We ran MACE-MPA-0 (machine-learned potential) on Ir12Co2Ni (I4/m) (-0.8% biaxial strain in the (001) plane) and found that its energy relative to the unstrained cell is 3.307 meV/atom and its mean in-plane stress, positive in tension is -4.862 GPa.
When δ′-dititanium nitride (+2.4% [001] uniaxial strain) is calculated with PET-MAD-S 1.6 (machine-learned potential), the energy relative to the unstrained cell is 5.475 meV/atom and the uniaxial stress, positive in tension is 5.903 GPa.
When chromium disilicide (CrSi$_{2}$) (Fddd) ([010], [100] shear strain component = +1.12%) is calculated with GGA-PBEsol, the energy relative to the unstrained cell is 0.788 meV/atom and the shear stress is 1.952 GPa.
We ran optPBE-vdW on ordered Hf$_{0.5}$Zr$_{0.5}$Se$_{5}$ (Amm2) (ε$_{biax}$ = -1.2% in the (001) plane) and found that its energy relative to the unstrained cell is 2.944 meV/atom and its mean in-plane stress, positive in tension is -1.419 GPa.